{"formula": "NbPdTe5", "sg": "Pmma", "case": "neutral Nb vacancy defect (Vac_{Nb})", "xc": "r2SCAN+rVV10", "change of the net moment by a vacancy [μB]": 0.00}